Computed values

We ran r2SCAN on r2SCAN+rVV10 geometries on a C atom (in C2H9N2Si; bonded to 3 H and N; one of 2 alike) of the adsorbed product of the step O-SiH(NMe2)2* + NH3 → O-SiH(NH2)(NMe2)* + HNMe2 (earlier: SiH(NMe2)3 binds at O-H and loses NMe2 as HNMe2) on α-cristobalite SiO2(101) with 4.9 Q³ silanols/nm² (surface concentration Γ = 0.61 nm⁻²) (remark: the product may have lower forms) and found that its Bader charge on C in the ground state is 0.31 e, its net Bader charge of the core-ionized carbon atom, core-hole charge included is -0.76 e, its Bader electrons gained by the adsorbate upon core-hole creation (overestimates the charge transfer) is 0.09 and its range of initial-state C 1s core-level shifts among like atoms (max − min) is 0.25 eV.